{"compound": "Sr3NiAg", "space_group": "P-1", "system": "neutral Ni vacancy, 30-atom cell, from the pure elements", "method": "r²SCAN", "E_f [eV]": 0.4}
{"compound": "tetragonal CaLa₂Pd₂", "space_group": "#127", "method": "PBEsol", "DOS within ~0.2 eV of E_F [states/eV per atom]": 0.852, "Hill shear modulus [GPa]": 14.82, "aggregate Young's modulus Y (VRH) [GPa]": 41.05, "C11 [GPa]": 67.25, "C12 [GPa]": 54.91, "C13 [GPa]": 51.86}
{"compound": "orthorhombic La₂Ru₂Al", "space_group": "#71", "system": "(1 0 0) face, thickness t = 4.0 Å", "method": "r²SCAN", "avg. NN distance r_NN [Å]": 2.552, "distance between the top and bottom atomic planes of the slab [Å]": 2.846, "shortest interatomic distance [Å]": 2.338}
{"compound": "tetragonal YOs₂Si₂", "space_group": "#139", "method": "HSE06", "DOS within ~0.2 eV of E_F [states/eV per atom]": 0.451}
{"compound": "monoclinic Ge₂Sb₄S₃Te₅", "space_group": "#8", "system": "Al_Ge (site 2 of 2), 1 out of 6", "method": "HSE06", "remark": "doubtful: it includes the strain energy of another functional's geometry", "substitution energy [eV]": -1.0}
{"compound": "rock-salt GaN", "space_group": "Fm-3m", "method": "r2SCAN+SOC", "calculated largest eigenvalue gap in the neighborhood of the Fermi level [eV]": 1.166, "calculated E_LUMO − E_HOMO [eV]": 1.166, "experiment": "GaN (2H, P63mc): band gap = 3.4 eV"}
{"compound": "monoclinic HfZr₂TaSe₈", "space_group": "#12", "system": "Zrᵢ×, relative to the pure elements, supercell of 24 atoms", "method": "rVV10", "E_f [eV]": -1.4}
{"compound": "rhombohedral LaPdAuIn", "space_group": "#160", "method": "PBEsol", "remark": "without LO-TO splitting", "highest phonon wavenumber at q = 0 (without LO–TO splitting) [cm^-1]": 162}
{"compound": "monoclinic Fe₂Co₅", "space_group": "#12", "method": "PBEsol", "DOS within ~0.4 eV of E_F [states/eV per atom]": 1.327, "spin polarization around the Fermi energy [%]": -25.07, "maximum local spin moment [Bohr magnetons]": 1.805}
{"compound": "trigonal BaMnS₂O₈", "space_group": "#150", "system": "Mnᵢ×, 36-site supercell", "method": "LDA+U", "net magnetic moment of the simulation cell (spin only) [Bohr magnetons]": 18.07, "maximum local spin moment [Bohr magnetons]": 4.414}
{"compound": "HfPdSi", "space_group": "P-62m", "method": "PET-OMat-S (machine-learned potential)", "lowest zone-center optical phonon frequency (negative if imaginary) [cm^-1]": 85.65}
{"compound": "Ni2CuAl4", "space_group": "R-3m", "system": "(10-11) surface, 10.4 Å film", "method": "HISS", "DOS within ~0.2 eV of E_F [states/eV per atom]": 0.322}
{"compound": "L12 Ni₃Sn", "space_group": "#221", "system": "Nb_Sn, 1 out of 8", "method": "HSE06", "DOS within ~0.4 eV of E_F [states/eV per atom]": 0.283}
{"compound": "orthorhombic Zr₃Pt₃AlGa₂", "space_group": "#38", "method": "HSE06", "remark": "doubtful: it includes the strain energy of another functional's geometry", "E_f [eV atom⁻¹]": -1.2}
{"compound": "monoclinic Ge₂PtS₂Te₂", "space_group": "#12", "system": "2D sheet, N = 2 layers", "method": "rVV10", "cleavage energy [J/m2]": 0.5}
{"compound": "triclinic AgZnAlTe₃", "space_group": "#1", "method": "PBEsol", "conduction-band effective mass [mₑ]": 0.09}
{"compound": "tetragonal MgCu₂Zn₄", "space_group": "#139", "system": "(1 0 1) face, thickness t = 7.7 Å", "method": "LDA", "calculated E_gap [eV]": 0.0}
{"compound": "CdZnS2", "space_group": "Pna21", "system": "(110) surface, 10.3 Å film", "method": "HSE06", "surface energy per unit area [J/m2]": 0.7}
{"compound": "RbNa2Bi", "space_group": "Fm-3m", "system": "(110) surface, 14.1 Å film", "method": "r²SCAN", "valence band maximum below the vacuum level [eV]": 3.0}
{"compound": "monoclinic LaSeO₃F", "space_group": "#11", "system": "(0 1 0) face, thickness t = 3.7 Å", "method": "HSE12s", "valence band maximum below the vacuum level [eV]": 7.0}
{"compound": "monoclinic TaNi₂S₃", "space_group": "#11", "system": "2D sheet, N = 2 layers", "method": "MS-PBEl", "DOS within ~0.2 eV of E_F [states/eV per atom]": 0.648}
{"compound": "In2Ge2O7", "space_group": "Fd-3m", "system": "Ru substituting for Ge, 1 in 8", "method": "BEEF-vdW", "remark": "doubtful: it includes the strain energy of another functional's geometry", "substitution energy [eV]": 2.3}
{"compound": "monoclinic Pt₇PdGe₂Si₆", "space_group": "#6", "system": "V_Pt× (site 2 of 7), 32-site supercell", "method": "SOGGA", "DOS within ~0.4 eV of E_F [states/eV per atom]": 0.264}
{"compound": "Zr10Cu4InGa", "space_group": "Cmmm", "method": "vdW-DF2", "DOS within ~0.4 eV of E_F [states/eV per atom]": 0.893}
{"compound": "monoclinic CuInGa₃", "space_group": "#11", "method": "r²SCAN", "E_f [eV atom⁻¹]": 0.0}
{"compound": "monoclinic CoNiSi₂", "space_group": "#4", "system": "(1 0 0) face, thickness t = 13.2 Å", "method": "LDA", "DOS within ~0.2 eV of E_F [states/eV per atom]": 0.335}
{"compound": "orthorhombic NbSiC₂", "space_group": "#31", "system": "(1 0 0) face, thickness t = 4.8 Å", "method": "r2SCAN+D3(BJ)-ATM", "work function [eV]": 4.3}
{"compound": "tetragonal CsKTaBr₄I₂", "space_group": "#119", "method": "PBEsol", "E_f [eV atom⁻¹]": -1.3}
{"compound": "trigonal LaYCu₂Si₂", "space_group": "#164", "system": "(11-20) face, thickness t = 8.3 Å", "method": "MS-PBEl", "remark": "doubtful: the cells may differ in a second way, such as a distortion that only some of them made, so their differences needn't come from the stated change", "work function [eV]": 3.3}
{"compound": "wurtzite cadmium(II) telluride", "space_group": "#186", "system": "S_Te, 1 out of 18", "method": "HSE06", "substitution energy [eV]": -0.2}
{"compound": "orthorhombic BaPd₃Ge", "space_group": "#74", "system": "As_Ge, 1 out of 6", "method": "PBEsol", "substitution energy [eV]": -0.2}
{"compound": "monoclinic Pd₂AuAgSn₄", "space_group": "#10", "system": "V_Sn× (next to 2 Ag, 1 Au and 3 Pd), relative to the pure elements, supercell of 32 atoms", "method": "r2SCAN+SOC", "remark": "doubtful: it includes the strain energy of another functional's geometry", "E_f [eV]": 1.6}